Computed values

DFT (LDA) gives ordered Hf0.5Zr0.5Cl4 [P2, #3] a mean atomic volume of 24.3 Å³ per atom.
DFT-PBE gives ordered GaP0.75As0.25 [Amm2, #38] (at 1.5 GPa) a mean atomic volume of 21.1 Å³ per atom.